Formula, Symmetry, System, Functional, Remark, Result
Zr5Pb3, P6_3/mcm, "neutral point defect H_i, Pb-rich case, periodic cell with 32 atoms", vdW-DF-C09, doubtful: it includes the strain energy of another functional's geometry, ΔE_f -0.6 eV
Y2PdAs2, P6_3mc, "(10-10) facet, 7.4 Å thin film", r2SCAN+D3(BJ), doubtful, D(E) averaged from about 0.2 eV below to about 0.2 eV above E_F 0.373 states/eV per atom